DFT results

WCoP [P-62m] / r2SCAN meta-GGA / density of states at the Fermi energy 0.64 per eV per atom
ScCuIn<sub>2</sub> [Cmcm] / r2SCAN meta-GGA / density of states at the Fermi energy 0.44 per eV per atom